DFT results

formula & symmetry & system & method & remark & result \\
\hline
FeCo23Ni6Cu6 & P31m & - & HSE & doubtful: the run may have ended in a false, metastable or unconverged electronic or spin state & electronic density of states near the Fermi level (within about 0.4 eV) 0.349 states/eV per atom; spin polarization near the Fermi level -38.68 %; largest local magnetic moment (spin contribution) 3.261 Bohr magnetons \\
Si$_2$CGe & Pmc2$_1$ & neutral C monovacancy (site 2 of 2), periodic cell with 32 atoms & GFN1-xTB (tight binding) & - & electronic density of states near the Fermi level (within about 0.4 eV) 0.183 states/eV per atom \\
V$_3$Mo$_3$B$_4$ & C2 & Nb replacing vanadium (6-fold site), 1/9 substitution & HSE & - & electronic density of states near the Fermi level (within about 0.4 eV) 0.325 states/eV per atom \\
ZrIrGa$_5$ & P4/mmm & Ta replacing Zr, 1/4 substitution & OFR2 & - & electronic density of states near the Fermi level (within about 0.4 eV) 0.391 states/eV per atom \\
Sr$_2$Au$_4$InSn$_3$ & C222 & Ga replacing Au (site 2 of 3), 1/12 substitution & r2SCAN+SOC & - & electronic density of states near the Fermi level (within about 0.4 eV) 0.355 states/eV per atom \\
SrCa$_2$LaIr & P4/mmm & - & vdW-DF & - & electronic density of states near the Fermi level (within about 0.4 eV) 0.691 states/eV per atom \\
ZrTaNb$_9$ & Cm & - & r2SCAN-L & - & electronic density of states near the Fermi level (within about 0.4 eV) 1.454 states/eV per atom \\
WRh$_6$Sn & P4/mmm & Ta replacing W, 1/4 substitution & r2SCAN+D3(BJ) & - & electronic density of states near the Fermi level (within about 0.4 eV) 0.632 states/eV per atom \\
SrAgCuSi$_2$ & I-4m2 & Pt replacing Ag, 1/5 substitution & GGA-PBEsol & - & electronic density of states near the Fermi level (within about 0.4 eV) 0.348 states/eV per atom \\
TaBi$_6$O$_{12}$ & R-3 & neutral Bi interstitial, periodic cell with 38 atoms & r2SCAN+SOC & - & electronic density of states near the Fermi level (within about 0.4 eV) 0.135 states/eV per atom \\
TaCo2Al & Fm-3m & Sr substituting for Ta, 1 in 8 & GGA-PBEsol & - & electronic density of states near the Fermi level (within about 0.4 eV) 0.589 states/eV per atom; spin polarization near the Fermi level 10.90 %; total magnetic moment per cell 11.99 Bohr magnetons; largest local magnetic moment (spin contribution) 0.876 Bohr magnetons \\
Ru$_3$Ag$_2$Cu$_2$ & P-1 & - & GGA-PBEsol & - & electronic density of states near the Fermi level (within about 0.4 eV) 0.899 states/eV per atom \\
Mn$_6$CN$_2$ & P-31m & neutral H at an interstitial site, periodic cell with 27 atoms & r²SCAN & - & electronic density of states near the Fermi level (within about 0.4 eV) 0.485 states/eV per atom; spin polarization near the Fermi level -10.43 %; total magnetic moment per cell 44.94 Bohr magnetons; largest local magnetic moment (spin contribution) 2.527 Bohr magnetons \\
Fe$_3$O$_4$ & I4$_1$/amd & Re replacing Fe (6-fold site), 1/12 substitution & LDA & doubtful & electronic density of states near the Fermi level (within about 0.4 eV) 1.035 states/eV per atom; spin polarization near the Fermi level -37.62 %; total magnetic moment per cell 41.33 Bohr magnetons; largest local magnetic moment (spin contribution) 3.603 Bohr magnetons \\
La$_4$P$_3$F & Cmmm & S replacing P (site 2 of 2), 1/12 substitution & r²SCAN & - & electronic density of states near the Fermi level (within about 0.4 eV) 0.419 states/eV per atom \\
FePd$_8$Cu$_2$ & C2/m & - & r2SCAN+rVV10 & - & electronic density of states near the Fermi level (within about 0.4 eV) 0.807 states/eV per atom; spin polarization near the Fermi level -29.35 %; largest local magnetic moment (spin contribution) 3.629 Bohr magnetons \\
CrB4 & Immm & O substituting for B, 1 in 24 & HSE & - & electronic density of states near the Fermi level (within about 0.4 eV) 0.148 states/eV per atom \\
CaCu$_2$Ge & P6$_3$/mmc & - & GGA-PBEsol & - & electronic density of states near the Fermi level (within about 0.4 eV) 0.364 states/eV per atom \\
VMoN$_2$ & P-6m2 & Sb replacing vanadium, 1/9 substitution & r2SCAN+SOC & - & electronic density of states near the Fermi level (within about 0.4 eV) 0.468 states/eV per atom \\
ZnAl$_5$S$_8$ & I-4m2 & neutral Al monovacancy (4-fold site), periodic cell with 28 atoms & r2SCAN+D4 & - & electronic density of states near the Fermi level (within about 0.4 eV) 0.227 states/eV per atom \\
PdCu$_5$ & Cmmm & Ag replacing Cu (site 1 of 3), 1/30 substitution & GGA-PBEsol & - & electronic density of states near the Fermi level (within about 0.4 eV) 0.313 states/eV per atom \\
VRh$_3$Ga$_2$ & P4/mmm & - & r²SCAN & - & electronic density of states near the Fermi level (within about 0.4 eV) 0.539 states/eV per atom \\
Sr3Ir4Ga4 & I-42m & - & GGA-PBEsol & - & electronic density of states near the Fermi level (within about 0.4 eV) 0.561 states/eV per atom \\
ordered Hf$_{0.5}$Ti$_{0.5}$Se$_2$ & P2/m & - & r2SCAN+D3(BJ) & - & electronic density of states near the Fermi level (within about 0.4 eV) 0.186 states/eV per atom \\